IrMoO₅ in No. 51, +1.2% [001]/[010] shear strain by PBEsol -> density of states N(E) averaged over approximately EF ± 0.4 eV 0.362 states/eV per atom, total energy per atom referenced to zero strain 0.347 meV per atom, shear stress 0.816 GPa
LiLaBi₂O₇ in No. 119, +3.6% [100]/[001] shear strain by r²SCAN (remark: doubtful) -> density of states N(E) averaged over approximately EF ± 0.4 eV 0.078 states/eV per atom
Al₂NCl in No. 156, at a pressure of 4 GPa by r²SCAN (remark: doubtful) -> density of states N(E) averaged over approximately EF ± 0.4 eV 0.137 states/eV per atom
V₂Sn₂S₇Se in No. 8, spin polarization neglected by vdW-DF-cx -> density of states N(E) averaged over approximately EF ± 0.4 eV 0.538 states/eV per atom, energy difference E − EFM (reference initialized as FM) 29.43 meV per V atom
L10 MnPd in No. 123, +4.5% [100]/[001] shear strain by PBEsol -> density of states N(E) averaged over approximately EF ± 0.4 eV 0.492 states/eV per atom, maximum local spin moment 3.671 Bohr magnetons, total energy per atom referenced to zero strain 9.249 meV per atom, shear stress 4.802 GPa [observed: unstrained MnPd (CuAuI type, P4/mmm): ordered moment = 4.4 μB (for Mn, 298 K, neutron diffraction)]
Zn₂Mn₂N in No. 65 by AM05 -> density of states N(E) averaged over approximately EF ± 0.4 eV 0.647 states/eV per atom, maximum local spin moment 3.727 Bohr magnetons
Li₃Fe₃NbO₈ in No. 166 by PBE -> density of states N(E) averaged over approximately EF ± 0.4 eV 0.329 states/eV per atom, maximum local spin moment 3.866 Bohr magnetons
WTiMo₂Se₈ in No. 25 by r2SCAN+rVV10 -> density of states N(E) averaged over approximately EF ± 0.4 eV 0.302 states/eV per atom
Al4HfZrC5 in R3m, +0.75% biaxial strain in the (0001) plane by r²SCAN -> density of states N(E) averaged over approximately EF ± 0.4 eV 0.144 states/eV per atom, total energy per atom referenced to zero strain 1.954 meV per atom, mean in-plane stress σ∥ (positive = tensile) 3.570 GPa
NbW₃Si₈ in No. 65 by PBEsol -> density of states N(E) averaged over approximately EF ± 0.4 eV 0.236 states/eV per atom
NbBi₂O₆ in No. 61 by LDA -> density of states N(E) averaged over approximately EF ± 0.4 eV 0.447 states/eV per atom
In₃Ga₃N₄As₂ in No. 156, (10-10)-plane biaxial strain: +1%, cell clamped out of plane by WC -> density of states N(E) averaged over approximately EF ± 0.4 eV 0.083 states/eV per atom
Hf₈C₅ in No. 166 by rev-vdW-DF2 (remark: doubtful: the average over energy may be far from the value at the Fermi level itself, and can even change the other way) -> density of states N(E) averaged over approximately EF ± 0.4 eV 0.397 states/eV per atom
simple cubic antimony, R-3m starting geometry by PBE+D3(BJ) -> density of states N(E) averaged over approximately EF ± 0.4 eV 0.485 states/eV per atom
V3Hf2Ta3C8 in Pm, +2% biaxial strain in the (100) plane by PBEsol -> density of states N(E) averaged over approximately EF ± 0.4 eV 0.476 states/eV per atom, total energy per atom referenced to zero strain 17.38 meV per atom, mean in-plane stress σ∥ (positive = tensile) 12.43 GPa
TiNb2Mo3N6 in P3m1, +2.25% shear strain between [11-20] and [1-100] by PBEsol -> density of states N(E) averaged over approximately EF ± 0.4 eV 0.413 states/eV per atom, total energy per atom referenced to zero strain 2.315 meV per atom, shear stress 3.544 GPa
HfIr₃Rh₃As₄ in No. 38 by PBEsol -> density of states N(E) averaged over approximately EF ± 0.4 eV 0.510 states/eV per atom
tellurium (Te) in No. 12, at a pressure of 4 GPa by PBEsol -> density of states N(E) averaged over approximately EF ± 0.4 eV 0.540 states/eV per atom, enthalpy with the Pm-3m phase taken as zero -24.58 meV per atom
Ta₈CN₇ in No. 6, uniaxial strain ∥ [100]: -3% by PBEsol -> density of states N(E) averaged over approximately EF ± 0.4 eV 0.294 states/eV per atom, total energy per atom referenced to zero strain 9.048 meV per atom, uniaxial stress σ (positive in tension) -7.243 GPa
HfRuV₂S₈ in No. 10 by LDA -> density of states N(E) averaged over approximately EF ± 0.4 eV 0.642 states/eV per atom
Ta2WCo9 in R3m, +1.5% uniaxial strain along [0001] by PBE -> density of states N(E) averaged over approximately EF ± 0.4 eV 0.957 states/eV per atom
ordered Hf₀.₅Ti₀.₅N in No. 123, +4.5% [110]/[001] shear strain by PBEsol -> density of states N(E) averaged over approximately EF ± 0.4 eV 0.372 states/eV per atom
Hf₃NbSi₈ in No. 21 by PBEsol -> density of states N(E) averaged over approximately EF ± 0.4 eV 0.247 states/eV per atom
Ir₁₁Ni in No. 187, uniaxial strain ∥ [1-100]: +2.4% by r2SCAN+SOC -> density of states N(E) averaged over approximately EF ± 0.4 eV 1.273 states/eV per atom